Simulation summary

PET-OMAD-S (machine-learned potential) predicts that ordered Ta₀.₂₅Nb₀.₇₅C (Cmmm, #65) has an energy of formation of -0.65 eV per atom. PET-OMat-S (machine-learned potential) predicts that CdLiBi (P4/nmm) has an energy of formation of -0.21 eV per atom. GGA-PBE predicts that WCo2Cu (P3m1) (remark: doubtful: it includes the strain energy of another functional's geometry) has an energy of formation of 0.29 eV per atom. GGA-PBE predicts that Y₃Fe₆NiB₂ (P6₃/mmc, #194) has an energy of formation of -0.25 eV per atom. GGA-PBE gives Nb2Si3C5 (P3m1) an energy of formation of -0.01 eV per atom. PBE+D3(BJ) predicts that Ta₂W₂SSe₇ (P3m1, #156) has an energy of formation of -0.71 eV per atom. GGA-PBEsol gives ScGaAs₂O₈ (P-4, #81) an energy of formation of -1.80 eV per atom. GGA-PBE gives ordered GaAs₀.₆Sb₀.₄ (Imm2, #44) an energy of formation of -0.25 eV per atom.